DFT results

formula & symmetry & theory & result \\
\hline
PtNi$_3$Mg$_3$O$_8$ & R$\bar{3}$m & r²SCAN+U & occupation n_3d per Ni atom 8.2; occupied Ni 3d band center relative to the valence band maximum -2.96 eV; occupation n_5d per Pt atom 7.7; occupied Pt 5d band center relative to the valence band maximum -3.55 eV; occupation n_2p per O atom 5.2; occupied O 2p band center relative to the valence band maximum -3.29 eV \\
Zn$_2$FeMn & Cmmm & DFT (r2SCAN) & absorption cross section per particle volume (C$_{abs}$/V) for a small sphere immersed in water, 400 to 700 nm 21 μm²/μm³; absorption cross section per particle volume (C$_{abs}$/V) for a small sphere immersed in water, 700 to 1350 nm 5.7 μm²/μm³ \\
K3PuSi2O7 & Cmcm & r²SCAN+U & magnetization 0.28 T \\
Ga$_2$Ca$_3$Sb$_4$ & C2/c & r²SCAN+rVV10 & shortest Ga–Sb bond length 2.62 Å; shortest Ca–Sb bond length 3.07 Å \\
TlYGeBr6 & P312 & r²SCAN+rVV10 & shortest Ge–Br bond length 2.80 Å; shortest Y–Br bond length 2.80 Å; shortest Tl–Br bond length 3.26 Å \\
NiRuZnAl & F-43m & DFT (r2SCAN) & average volume per atom 12.5 Å3/atom \\
FeCo2Ir & P4/mmm & DFT (r2SCAN) & ΔE$_f$ -0.03 eV/atom \\
Ca2Ni3RhAs4 & P-4m2 & DFT (r2SCAN) & occupation n_4p per As atom 3.9; DOS-weighted average of E − E$_F$ over occupied As 4p states -4.15 eV \\
Pt$_2$PdSr$_8$ & C2/m & DFT (r2SCAN) & shear modulus of elasticity 12.4 GPa; Young's modulus (Y) 31.9 GPa; Poisson's ratio (μ) 0.28; crystal density 4.52 g/cm^3; B 24.1 GPa; universal elastic anisotropy index 0.55 \\
Y6GeSb2Se3 & C2/m & r²SCAN+rVV10 & Fermi-level DOS projected onto Y 4d orbitals (per eV per Y atom) 0.47; Fermi-level DOS projected onto Ge 4s orbitals (per eV per Ge atom) 0.002; Fermi-level DOS projected onto Ge 4p orbitals (per eV per Ge atom) 0.089; Fermi-level DOS projected onto Sb 5s orbitals (per eV per Sb atom) 0.003; Fermi-level DOS projected onto Sb 5p orbitals (per eV per Sb atom) 0.096; Fermi-level DOS projected onto Se 4p orbitals (per eV per Se atom) 0.057 \\
Sc$_3$Pd$_4$Ba$_8$O$_{18}$ & Pm$\bar{3}$m & DFT (r2SCAN) & average volume per atom 16.6 Å3/atom \\
Tc$_2$YO$_8$ & P$\bar{3}$m1 & hybrid DFT (HSE06) & magnitude of the largest Tc magnetic moment within atomic spheres 0.21 μ_B \\
Mn3SiC & Cmcm & DFT (r2SCAN) & magnetization 1.58 T; DOS spin polarization at E$_F$ -37 % \\
SnZnRb$_2$Cl$_6$ & P1 & r²SCAN+rVV10 & average volume per atom 29.9 Å3/atom \\
ZnIr$_2$Rh$_5$ & I4/mmm & DFT (r2SCAN) & elastic tensor component C$_{11}$ 428 GPa; elastic tensor component C$_{12}$ 206 GPa; elastic tensor component C$_{13}$ 196 GPa; elastic tensor component C$_{33}$ 385 GPa; elastic tensor component C$_{44}$ 157 GPa; elastic tensor component C$_{66}$ 180 GPa \\
AgCeNaS$_3$ & P2$_1$/m & DFT (r2SCAN) & b-axis electron effective mass 44 m_e \\